Calculated properties

When RhCoAs in Pnma, #62 is calculated with DFT-r2SCAN, the max. atomic moment is 0.85 Bohr magnetons, the saturation magnetization is 0.25 T, the Fermi-level spin polarization magnitude is 48 % and the ferromagnetic stabilization energy relative to the lowest competing magnetic order is 7 meV per magnetic atom.